Q: What does PBE give for CdZnTe2 (P3m1) (-1% biaxial strain in the (0001) plane)?
A: The mh* (harmonic average over directions) is 0.187 m₀, the E_strain is 1.712 meV atom⁻¹ and the ⟨σ∥⟩ (tension positive) is -0.782 GPa.

Task: estimate the PBEsol+SOC result for ordered Sc0.5Ga0.5N (No. 156) (on the lattice of InGaN2) (remark: doubtful).
Answer: mh* (harmonic average over directions) 0.873 m₀

Q: What does PBE give for ordered TlI0.5Br0.5 (No. 123)?
A: The mh* (harmonic average over directions) is 0.300 m₀.

Q: What does vdW-DF-cx give for Ba2O9SrTi3 (No. 38) (remark: doubtful)?
A: The mh* (harmonic average over directions) is 1.368 m₀.

Task: estimate the PBEsol+U result for GeHfO8Si2 (No. 71).
Answer: mh* (harmonic average over directions) 1.502 m₀

Task: estimate the LDA result for AlB6N7 (Fmm2).
Answer: mh* (harmonic average over directions) 1.107 m₀

Task: estimate the r2SCAN result for alpha-cesium lead chloride.
Answer: mh* (harmonic average over directions) 0.215 m₀

Task: estimate the r²SCAN+SOC result for ordered Cd0.5Zn0.5Se (No. 156) (at 6 GPa).
Answer: mh* (harmonic average over directions) 0.303 m₀

Q: What does r²SCAN+SOC give for Ge6Hf2Ni3Pt3Zr4 (No. 115) (+2.25% shear strain between [100] and [001])?
A: The mh* (harmonic average over directions) is 0.464 m₀.

Task: estimate the r2SCAN result for O6Sn2TiZr (No. 25) (remark: doubtful).
Answer: mh* (harmonic average over directions) 0.514 m₀

Q: What does LDA give for ordered W0.25Mo0.75Te2 (No. 44) (+1.2% uniaxial strain along [010]) (remark: doubtful)?
A: The mh* (harmonic average over directions) is 1.457 m₀.

Q: What does LAK give for O2PbSn (No. 129)?
A: The mh* (harmonic average over directions) is 1.687 m₀.

When ZnS (F-43m) is measured, the hole mass is 0.59 m_e (zincblende, 300 K).
Task: estimate the LDA result for zinc-blende ZnS (F-43m).
Answer: mh* (harmonic average over directions) 0.349 m₀

Task: estimate the PBE result for Mg2O10Sn3Ti (No. 8) (+2.25% biaxial strain in the (001) plane) (remark: doubtful).
Answer: mh* (harmonic average over directions) 2.363 m₀

Q: What does PBE+D3(BJ) give for In2Al2P3Sb (Cmm2)?
A: The mh* (harmonic average over directions) is 0.180 m₀.

Task: estimate the PBE result for TaSbMo2O11 (R3m).
Answer: mh* (harmonic average over directions) 2.434 m₀